Simulation summary

r2SCAN gives hexagonal Ca₃PtGa₃Sn₂ (P6̄2m, hexagonal) a density of states at the Fermi level with spin-orbit coupling of 0.26 per eV per atom.
r2SCAN gives rhombohedral HfTiCSe (R3m, rhombohedral) a density of states at the Fermi level with spin-orbit coupling of 0.14 per eV per atom.
r2SCAN gives orthorhombic Lu₂ReC₂ (Pnma, orthorhombic) a density of states at the Fermi level with spin-orbit coupling of 0.32 per eV per atom.
r2SCAN gives tetragonal CuAg₂Au₅ (I4/mmm, tetragonal) a density of states at the Fermi level with spin-orbit coupling of 0.26 per eV per atom.
r2SCAN predicts that orthorhombic Nb₃WMn₄ (Pmmm, orthorhombic) has a density of states at the Fermi level with spin-orbit coupling of 0.39 per eV per atom and a cohesive energy per atom with spin-orbit coupling (SOC) of 4.86 eV/atom.
r2SCAN gives Lu3Rh9Sn3Si2 (P-62m) a density of states at the Fermi level with spin-orbit coupling of 0.20 per eV per atom.
r2SCAN predicts that Hf2NiRu (P4/mmm) has a density of states at the Fermi level with spin-orbit coupling of 0.62 per eV per atom and a cohesive energy per atom with spin-orbit coupling (SOC) of 6.28 eV/atom.
r2SCAN gives tetragonal CaIrSn (P4/nmm, tetragonal) a density of states at the Fermi level with spin-orbit coupling of 0.48 per eV per atom.
r2SCAN+rVV10 predicts that orthorhombic Y₄CuTe₃ (Cmmm, orthorhombic) has a density of states at the Fermi level with spin-orbit coupling of 0.71 per eV per atom.
r2SCAN+rVV10 gives monoclinic Ba₂SrAl₂Sb₄ (C2/m, monoclinic) a density of states at the Fermi level with spin-orbit coupling of 0.009 per eV per atom.
r2SCAN predicts that tetragonal FePt (I4₁/amd, tetragonal) has a density of states at the Fermi level with spin-orbit coupling of 0.72 per eV per atom and a cohesive energy per atom with spin-orbit coupling (SOC) of 5.14 eV/atom.
r2SCAN gives orthorhombic Sr₂PtIrN₂ (Pmmm, orthorhombic) a density of states at the Fermi level with spin-orbit coupling of 0.29 per eV per atom.
r2SCAN predicts that rhombohedral GdAuAl₄Ge₂ (R3̄m, rhombohedral) has a density of states at the Fermi level with spin-orbit coupling of 0.19 per eV per atom.
r2SCAN predicts that cubic HfPdPtAl (F4̄3m, cubic) has a density of states at the Fermi level with spin-orbit coupling of 0.49 per eV per atom.
r2SCAN gives orthorhombic Fe₆Ni₅Ir (Cmmm, orthorhombic) a density of states at the Fermi level with spin-orbit coupling of 0.71 per eV per atom and a cohesive energy per atom with spin-orbit coupling (SOC) of 4.83 eV/atom.
r2SCAN predicts that tetragonal Ba₂NiPt₃Sb₄ (P4̄m2, tetragonal) has a density of states at the Fermi level with spin-orbit coupling of 0.57 per eV per atom.